Simulation summary

Within r2SCAN meta-GGA, a sulfur interstitial defect in Mo2C (molybdenum hemicarbide) (Pbcn, No. 60) (another low-energy configuration, substitutional S on the C sublattice with the ejected C left off-lattice, S with 6 Mo and 1 C neighbors and 0.47 Å from the closest C site of the perfect crystal) is found to have a smallest ħω of the three localized S modes in a rigid host lattice of 37 meV, a S LVM energy (middle of 3 modes, fixed host) of 54 meV and a vibrational quantum hν of S in a rigid host (stiffest of three modes) of 57 meV.